[an optimally tuned hybrid with spin-orbit coupling] AcOF (No. 166): computed E_gap = 6.32 eV
[r2SCAN] Ba2MnZn2P2O2 (No. 139): volume = 18.5 Å³/atom
[HSE06] Ac6PtI10 (No. 2): computed E_gap = 0.64 eV
[r2SCAN] Tl4PbO3 (No. 156): heat of formation = -0.72 eV atom⁻¹
[r2SCAN+rVV10] Ba2Mg2Bi2O (I4/mmm): elastic shear modulus = 26 GPa, Young's modulus of elasticity = 64 GPa
[TASK] MgPtTe2Br2 (P3m1): excess of the minimum direct energy gap over E_g (DFT, TASK functional) = 0.65 eV
[r2SCAN+U] Ba2FeSbO6 (No. 225): density = 6.82 g/cm3
[r2SCAN] LiRhVO4 (Imma): density = 5.24 g/cm3, atomization energy per atom = 5.25 eV atom⁻¹
[r2SCAN] Rb3P (P63/mmc): density = 2.94 g/cm3, energy relative to competing phases = 1 meV/atom, atomization energy per atom = 1.69 eV atom⁻¹
[r2SCAN] Rh4B (No. 63): volume = 12.4 Å³/atom
[r2SCAN+U] Li3Cr2O5 (No. 5): heat of formation = -2.28 eV atom⁻¹
[r2SCAN] LiLu2NbO6 (No. 14): computed E_gap = 4.01 eV
[PBE] Zr3Si2 (No. 127): elastic shear modulus = 88 GPa, Young's modulus of elasticity = 217 GPa
[HSE06] Tl2Sn(BO3)2 (No. 166): net spin moment = 0.00 μB per atom
[r2SCANh] Y4CdS7 (Cm): computed E_gap = 2.05 eV
[PBE] Nb2BS MAX phase: density = 6.67 g/cm3, energy relative to competing phases = 0 meV/atom, atomization energy per atom = 6.73 eV atom⁻¹, electronic DOS g(E_F) = 0.36 per eV per atom